DFT results

DD-PBE0 on HSE06 geometries run on m-hafnium oxide, W–vacancy defect pair (W(Hf)–V(O)), charge 0, spin 1, on the O site with 4 Hf at a mean 2.20 Å, about C1 symmetry, nucleus: Hf with 7 O at 2.04 to 2.27 Å, 3.33 Å from the atom with the most spin finished: net spin on the atom (in its Voronoi cell) = 0.003 electrons
PBEsol on HSE06 geometries run on sapphire (alumina), F–Zn defect pair (F(O)–Zn(Al)), charge -1, spin 1/2, about C1 symmetry, nucleus: Al with 5 O at 1.83 to 2.00 Å, 3.27 Å from the atom with the most spin (remark: this charge is never the stable one) finished: net spin on the atom (in its Voronoi cell) = 0.151 electrons
r²SCAN on HSE06 geometries run on 4H-silicon carbide, Al–Be defect pair (Al(Si)–Be(Si)), 4H polytype, charge 0, spin 1/2, on the hexagonal site of Si and the quasi-cubic site of Si, about Cs symmetry, nucleus: Si with 4 C at 1.87 to 1.90 Å, 1.87 Å from the atom with the most spin, mean of 2 alike, the higher in isotropic coupling's size of 2 such (remark: the ground state is unsure; may be spin-contaminated) finished: net spin on the atom (in its Voronoi cell) = 0.001 electrons
DD-PBE0 on HSE06 geometries run on alpha-gallium nitride, Mn–S defect pair (Mn(Ga)–S(N)), charge 0, spin 5/2, about Cs symmetry, nucleus: Mn with 3 N at 2.02 to 2.03 Å and 1 S at 2.33 Å, part of the defect and with the most spin finished: net spin on the atom (in its Voronoi cell) = 4.463 electrons
r²SCAN on HSE06 geometries run on monoclinic zirconia in P2₁/c, #14, Cl–Y defect pair (Cl(O)–Y(Zr)), charge -1, spin 1/2, on the O site with 3 Zr at a mean 2.09 Å, about C1 symmetry, nucleus: Cl with 2 Zr at 2.44 to 2.46 Å, 3 O at 2.62 to 2.75 Å and 1 Y at 2.67 Å, part of the defect, 2.46 Å from the atom with the most spin finished: net spin on the atom (in its Voronoi cell) = 0.013 electrons
DD-PBE0 on HSE06 geometries run on cubic indium phosphide in F-43m, #216, P–P defect pair (P(In)–P(In)), charge +1, spin 1/2, about C1 symmetry, nucleus: P with 3 In at 2.55 to 2.56 Å and 1 P at 2.63 Å, with the most spin (remark: this charge is never the stable one) finished: net spin on the atom (in its Voronoi cell) = 0.306 electrons
DD-PBE0 on HSE06 geometries run on hexagonal lanthanum oxide in P-3m1, #164, Y–O defect pair (Y(La)–Oᵢ), charge -1, spin 1/2, about Cs symmetry, nucleus: La with 7 O at 2.35 to 2.73 Å, 3.93 Å from the atom with the most spin (remark: this charge is never the stable one) finished: net spin on the atom (in its Voronoi cell) = 0.009 electrons
DD-PBE0 on HSE06 geometries run on HZO (HfZrO₄) in Pc, #7, Mg–vacancy defect pair (Mg(Hf)–V(O)), polar orthorhombic phase, Hf and Zr in alternate (001) planes, charge -1, spin 1/2, on the O site with 2 Hf and 1 Zr at a mean 2.11 Å, about C1 symmetry, nucleus: Hf with 6 O at 2.01 to 2.23 Å, 3.58 Å from the atom with the most spin finished: net spin on the atom (in its Voronoi cell) = 0.179 electrons
r²SCAN on HSE06 geometries run on MgO in Fm-3m, Mn on Mg's site, charge +1, spin 2, about D4h symmetry, nucleus: Mn with 6 O at 1.98 to 2.17 Å, part of the defect and with the most spin finished: net spin on the atom (in its Voronoi cell) = 3.713 electrons
r²SCAN on HSE06 geometries run on sinoite (disilicon dinitride oxide), C–N defect pair (C(N)–N(O)), charge +1, spin 1/2, about C1 symmetry, nucleus: Si with 1 O at 1.62 Å and 3 N at 1.72 to 1.76 Å, 5.57 Å from the atom with the most spin finished: net spin on the atom (in its Voronoi cell) = 0.004 electrons
DD-PBE0 on HSE06 geometries run on rutile tin dioxide, Ga–In defect pair (Ga(Sn)–In(Sn)), charge -1, spin 1/2, about Cs symmetry, nucleus: Sn with 6 O at 2.06 to 2.08 Å, 4.79 Å from the atom with the most spin, mean of 2 alike finished: net spin on the atom (in its Voronoi cell) = 0.000 electrons
PBEsol on HSE06 geometries run on cubic yttrium oxide in Ia-3, #206, F–N defect pair (F(O)–N(O)), charge -1, spin 1/2, about C1 symmetry, nucleus: F with 4 Y at 2.30 to 2.46 Å, part of the defect, 2.32 Å from the atom with the most spin (remark: this charge is never the stable one) finished: net spin on the atom (in its Voronoi cell) = 0.085 electrons
HSE06 hybrid DFT run on zincblende gallium arsenide in F-43m, #216, Ga–S defect pair (Ga(As)–S(As)), charge 0, spin 1/2, about C1 symmetry, nucleus: Ga with 1 Ga at 2.38 Å, 2 As at 2.47 to 2.49 Å and 1 S at 2.52 Å, 2.38 Å from the atom with the most spin (remark: sensitive to the k-mesh) finished: net spin on the atom (in its Voronoi cell) = 0.014 electrons, net s spin on the atom (in its PAW sphere) = -0.003 electrons, net p spin on the atom (in its PAW sphere) = 0.007 electrons, net d spin on the atom (in its PAW sphere) = 0.005 electrons
PBEsol on HSE06 geometries run on wurtzite ZnO in P63mc, Cu on Zn's site next to interstitial Li, charge +1, spin 1/2, about C1 symmetry, nucleus: Cu with 4 O at 1.87 to 2.29 Å and 1 Li at 2.41 Å, part of the defect and with the most spin finished: net spin on the atom (in its Voronoi cell) = 0.539 electrons
PBEsol on HSE06 geometries run on hafnium silicate (HfSiO₄) in I4₁/amd, #141, Ti–vacancy defect pair (Ti(Hf)–V(Si)), charge -3, spin 1/2, about Cs symmetry, nucleus: Ti with 6 O at 1.75 to 2.39 Å, part of the defect, 3.73 Å from the atom with the most spin finished: net spin on the atom (in its Voronoi cell) = 0.004 electrons
PBEsol on HSE06 geometries run on alpha-quartz silica, As–Hf defect pair (As(Si)–Hf(Si)), charge 0, spin 1/2, about C1 symmetry, nucleus: Si with 4 O at 1.61 to 1.62 Å, 3.11 Å from the atom with the most spin (remark: this charge is never the stable one) finished: net spin on the atom (in its Voronoi cell) = 0.010 electrons
DD-PBE0 on HSE06 geometries run on wurtzite aluminum nitride in P6₃mc, #186, Ca–vacancy defect pair (Ca(Al)–V(N)), charge -1, spin 1/2, about C1 symmetry, nucleus: Al with 3 N at 1.88 to 1.94 Å, 3.17 Å from the atom with the most spin finished: net spin on the atom (in its Voronoi cell) = 0.127 electrons
PBEsol on HSE06 geometries run on zincblende gallium phosphide in F-43m, #216, Mg–vacancy defect pair (Mg(Ga)–V(P)), charge +1, spin 1/2, about C3v symmetry, nucleus: Ga with 4 P at 2.36 to 2.39 Å, 3.67 Å from the atom with the most spin, mean of 3 alike (remark: this charge is never the stable one) finished: net spin on the atom (in its Voronoi cell) = 0.006 electrons
r²SCAN on HSE06 geometries run on rutile (titanium dioxide), Cr replacing Ti (Cr(Ti)), charge 0, spin 1, about C2 symmetry, nucleus: Ti with 6 O at 1.92 to 2.05 Å, 3.52 Å from the atom with the most spin, mean of 4 alike finished: net spin on the atom (in its Voronoi cell) = 0.012 electrons
DD-PBE0 on HSE06 geometries run on diamond cubic silicon in Fd-3m, #227, S–N defect pair (S(Si)–Nᵢ), charge 0, spin 1/2, about Cs symmetry, nucleus: Si with 4 Si at 2.36 to 2.37 Å, 5.91 Å from the atom with the most spin, mean of 2 alike (remark: the cell is far too small for this state) finished: net spin on the atom (in its Voronoi cell) = 0.010 electrons
DD-PBE0 on HSE06 geometries run on diamond-cubic germanium in Fd-3m, #227, vanadium interstitial defect, at the measured lattice, charge +1, spin 2, about Td symmetry, nucleus: Ge with 4 Ge at 2.44 to 2.45 Å, 6.19 Å from the atom with the most spin, mean of 12 alike (remark: a mean over unlike nuclei or directions) finished: net spin on the atom (in its Voronoi cell) = 0.005 electrons